Calculated properties

HSE run on InAlP2 (space group P-4m2), Cr replacing Al finished: minimum Cr–P interatomic distance in charge state -2 = 2.45 Å, Cr off-site displacement, q = -2 = 0.02 Å